First-principles data

Crystal  Symmetry  System  Functional  Remark  Result  observed
HfTaW2Si2  Fmm2, no. 42  Ti-on-W substitution (TiW), 25% Ti  rev-vdW-DF2  -  electronic density of states near the Fermi level (within about 0.4 eV) 0.658 states/eV per atom  -
CaSb2F12  -  neutral vacancy on the F sublattice (VF) (site 1 of 6) in a sheet, 30-atom cell  DFT-PBEsol  doubtful  electron affinity χ 7.11 eV  -
Pb2Ti3O8  P-1, no. 2  Ga-on-Pb substitution (GaPb), 1 in 4  r2SCAN+rVV10  -  substitutional energy 0.54 eV  -
Ti6CrIr5  Cmmm, no. 65  -  PET-OMat-S (machine-learned potential)  -  G_Hill 60.23 GPa; Young's modulus E in the Hill approximation 164.9 GPa; highest Γ-point phonon frequency of the simulation cell 329.8 1/cm; Voigt-Reuss-Hill Poisson ratio ν_VRH 0.369; longitudinal sound speed in the polycrystalline material 4.892 km/s; vt (polycrystal) 2.227 km/s  -
PtPd2Ge4  R-3m  -  r2SCAN+SOC  -  electronic density of states near the Fermi level (within about 0.2 eV) 0.337 states/eV per atom  -
Ga4Al3P3As4  R3m  -  PET-OMat-S (machine-learned potential)  -  ΔEf -0.43 eV atom⁻¹  -
FeCo2Al8  Immm, no. 71  neutral vacancy on the Co sublattice (VCo), 33-atom cell  DFT-PBEsol  not the ground state; doubtful  electronic density of states near the Fermi level (within about 0.4 eV) 0.361 states/eV per atom; DOS spin polarization near EF -2.70 %; total spin magnetic moment of the cell 1.401 μB; max. atomic spin moment ms 0.899 μB  -
PdNb2S4Se2  C2/m  sheet, 1 layer  HSE06+D3(BJ)  -  electronic density of states near the Fermi level (within about 0.2 eV) 0.140 states/eV per atom  -
DyCu2Si2  I4/mmm, no. 139  -  PBEsol+SOC  -  electronic density of states near the Fermi level (within about 0.2 eV) 1.560 states/eV per atom; max. atomic spin moment ms 4.570 μB; largest orbital moment magnitude on any atom 3.087 μB  ordered moment 8.3 μB (for Dy)
Mg2Al3GaTe8  C2, no. 5  -  DFT (LDA)  -  electron effective mass 0.44 m0  -
ZrTaNb9  Cm, no. 8  -  PBEsol+DMFT  -  largest long-lived d-shell local moment in the paramagnetic state 0.178 μB; maximum instantaneous local moment of a d shell 1.750 μB; quasiparticle mass renormalization 1.105  -
Au7AgGa2Sb2  I4/mmm, no. 139  neutral vacancy on the Au sublattice (VAu) (10-fold site), 24-atom cell, from the pure elements  DFT-PBEsol  -  energy of formation 0.79 eV  -
Hf5Ga2Sb  Fmmm, no. 69  neutral vacancy on the Ga sublattice (VGa), 32-atom cell, from the pure elements  PET-MAD-S 1.6 (machine-learned potential)  -  energy of formation 2.94 eV  -
AcPtI  -  atomically thin sheet  DFT-PBEsol  -  valence band maximum below the vacuum level 4.76 eV  -
(100) Ti2Ru surface  I4/mmm, no. 139  7.6 Å film  DFT-r2SCAN  -  E_surf 2.65 J/m^2  -
Ti2Mo3Si4  P21/c, no. 14  -  DFT-PBEsol  -  ΔEf -0.63 eV atom⁻¹  -